Computed values

r2SCAN+U run on Cr2Ti3SbP6O24 (No. 1) finished: nearest-neighbour bond length d(P–O) = 1.50 angstrom, nearest-neighbour bond length d(Ti–O) = 1.84 angstrom, nearest-neighbour bond length d(Cr–O) = 2.03 angstrom, nearest-neighbour bond length d(Sb–O) = 2.06 angstrom
r2SCAN+rVV10 run on rubidium manganese titanium sulfide (Rb2MnTiS4) (No. 70) finished: nearest-neighbour bond length d(Ti–S) = 2.27 angstrom, nearest-neighbour bond length d(Mn–S) = 2.36 angstrom, nearest-neighbour bond length d(Rb–S) = 3.51 angstrom
r²SCAN run on Mg-Zr-Cu compound MgZrCu2 (No. 225) finished: nearest-neighbour bond length d(Mg–Cu) = 2.75 angstrom, nearest-neighbour bond length d(Zr–Cu) = 2.75 angstrom
r²SCAN run on Hf3CAs (No. 63) finished: nearest-neighbour bond length d(Hf–C) = 2.26 angstrom, nearest-neighbour bond length d(Hf–As) = 2.70 angstrom
r²SCAN run on Co-Ni compound CoNi3 (No. 166) finished: NN Co–Co separation = 2.45 angstrom, NN Ni–Ni separation = 2.45 angstrom
r²SCAN run on Fe2Co3Ge (P-3m1) finished: nearest-neighbour bond length d(Fe–Co) = 2.44 angstrom, nearest-neighbour bond length d(Co–Ge) = 2.47 angstrom
r2SCAN+rVV10 run on CdNa2TeS (No. 156) finished: nearest-neighbour bond length d(Cd–S) = 2.53 angstrom, nearest-neighbour bond length d(Na–S) = 2.69 angstrom, nearest-neighbour bond length d(Cd–Te) = 2.88 angstrom
r²SCAN run on CaPd2Sn2 (C2/m) finished: nearest-neighbour bond length d(Pd–Sn) = 2.64 angstrom, nearest-neighbour bond length d(Ca–Pd) = 3.18 angstrom